DFT results

Formula  Symmetry  System  Theory  Remark  Result
PtPdSi2  Pmn21  -  DFT-PBE  doubtful: it includes the strain energy of another functional's geometry  formation energy -0.59 eV per atom
YAlN2  R-3m, #166  zinc on the yttrium site (Zn_Y), 1 in 7  PBE0  -  computed largest energy gap near the Fermi level 2.192 eV; computed HOMO-LUMO energy gap ΔEHL 0.000 eV
Hf3TaTi4Si8  Pm, #6  -  DFT-PBEsol  -  unit-cell edge length a 5.074 Å; cell length b 3.664 Å; c 13.46 Å; cell angle beta (conventional cell) 100.3 deg
(010)-oriented HfTiSi2 surface  Pmc2_1, #26  5.1 Å film  DFT-PBEsol  -  mean nearest-neighbour distance 2.498 Å; extent of the slab's atomic coordinates along the surface normal 4.250 Å; minimum distance between any two atoms 2.378 Å
(100)-oriented SrI2 surface  Pnma, #62  18.9 Å film  DFT-PBE  -  IP 6.28 eV
Fe2Co3Cu3  P4mm, #99  neutral iron-on-copper antisite (Fe_Cu) (next to 2 Co, 6 Cu and 4 Fe), 32-atom cell  DFT-PBEsol  -  N(E) within ~0.4 eV of EF 0.871 states/eV per atom; spin polarization P close to the Fermi level -44.65 %; total magnetic moment per cell 41.22 Bohr magnetons; largest on-site spin moment 2.620 Bohr magnetons
Pb3Ti2SnO9  Cmm2, #35  neutral tin-on-lead antisite (Sn_Pb) (site 2 of 2), 30-atom cell  DFT-r2SCAN  -  computed largest energy gap near the Fermi level 2.099 eV; computed HOMO-LUMO energy gap ΔEHL 2.099 eV
Mo2S3Se  C2/m, #12  two-dimensional (2D) nanosheet, 1 layer  PBE+D3(BJ)  doubtful  E_vac − E_CBM 3.84 eV
Tl2PdCl4  P4/mmm, #123  lead on the thallium site (Pb_Tl), 1 in 8  PET-OMAD-S (machine-learned potential)  -  substitutional energy -0.21 eV
FeNbO4  Cmmm, #65  -  MACE-MPA-0 (machine-learned potential)  not the ground state  softest optical mode frequency at q = 0 (negative if unstable) -105.0 cm^-1
Si6C4SnGe  P1, #1  -  DFT-r2SCAN  -  formation energy 0.26 eV per atom
CoPtAl2  P21  -  MACE-MPA-0 (machine-learned potential)  -  softest optical mode frequency at q = 0 (negative if unstable) 97.25 cm^-1